DFT-r2SCAN predicts that Cr5Te6 (P-31c, #163) has a saturation magnetic polarisation J_s of 0.77 T and a spin polarisation at the Fermi level of 100 %. DFT-r2SCAN predicts that La5Au2Bi (I4/mcm) has a saturation magnetic polarisation J_s of 0.052 T and a spin polarisation at the Fermi level of 13 %. r2SCAN+U gives BaV(SO4)2 (R-3, #148) a saturation magnetic polarisation J_s of 0.22 T. DFT-r2SCAN predicts that Rb3Sr2RhO6 (C2/m, #12) has a saturation magnetic polarisation J_s of 0.11 T. DFT-r2SCAN gives Cu3TiS4 (I-42m) a saturation magnetic polarisation J_s of 0.070 T and a spin polarisation at the Fermi level of -58 %. r2SCAN+rVV10 gives UNI (P4/nmm, #129) a saturation magnetic polarisation J_s of 0.32 T and a spin polarisation at the Fermi level of 100 %. r2SCAN+U+rVV10 gives NaV2Cl8 (C2/m, #12) a saturation magnetic polarisation J_s of 0.11 T and a spin polarisation at the Fermi level of 100 %. r2SCAN+U+rVV10 predicts that RbCuAuBr6 (P1, #1) has a saturation magnetic polarisation J_s of 0.041 T.